Q: What does rev-vdW-DF2 give for the reaction H2* → 2 H* on Rh(111) precovered with 1.9 hfac per nm² (1.57 nm² cell, hfac: hexafluoroacetylacetonate)?
A: The H-H distance in the transition state (breaking bond) is 1.18 Å, the magnitude of the transition state's imaginary frequency (rigid slab) is 721 cm-1 and the net Bader charge on the adsorbate in the transition state is 0.03 e.

Task: estimate the rev-vdW-DF2 result for the surface step H2* + Cl* → HCl* + H* on the mixed Co/Si-terminated CoSi(100) surface carrying 8.5 preadsorbed Cl per nm² (1.17 nm² cell) (remark: the barrier may be too high, as the path starts above the reactants' lowest state; the surface itself rearranges).
Answer: H-H distance in the transition state (breaking bond) 0.97 Å, H-Cl distance in the transition state (forming bond) 1.79 Å, magnitude of the transition state's imaginary frequency (rigid slab) 134 cm-1, net Bader charge on the adsorbate in the transition state -0.37 e and zero-point correction to the forward barrier -0.07 eV